## Pd_6 supported on β-Si3N4 (10-10) with 4.5 NH2 per nm² and 4.5 NH per nm², lowest in energy among the flat-lying isomers
r²SCAN+rVV10 results
remark: a lower flat form between the capping groups may have been missed; the flat form isn't level
d_min(Pd-Pd) in the cluster: 2.45 angstrom
d_min to surface N: 2.20 angstrom
net Bader charge of the cluster: -0.33 e
sum of the Hirshfeld spin moments of the cluster atoms: 2.0 Bohr magnetons
adhesion energy relative to the free cluster frozen in its supported geometry (positive = bound): 4.89 eV

## a 5-atom Pd cluster on bare CoSi2(111), ending in a Si-Co-Si trilayer, lowest flat-lying form
r²SCAN+rVV10 results
d_min(Pd-Pd) in the cluster: 2.77 angstrom
d_min to surface Si: 2.35 angstrom
net Bader charge of the cluster: -2.12 e
sum of the Hirshfeld spin moments of the cluster atoms: 0.0 Bohr magnetons
adhesion energy relative to the free cluster frozen in its supported geometry (positive = bound): 19.84 eV